tetragonal BaAuIn3 (space group I4mm), neutral Au_In (5-fold site), 25-atom cell
functional: r²SCAN+SOC
density of states N(E) averaged over approximately EF ± 0.4 eV: 0.432 states/eV per atom

cubic BaCuSi (space group P213), neutral Va_Si, 24-atom cell
functional: r2SCAN
density of states N(E) averaged over approximately EF ± 0.4 eV: 0.488 states/eV per atom